crystal, space group, functional, enthalpy of formation [eV/atom]
CdCu2SiTe2S2, C2, HSE06+D3, -0.41